Calculations on TaMo2S2Se4 (space group P3m1, No. 156) with rVV10 yield an energy of formation of -0.60 eV per atom.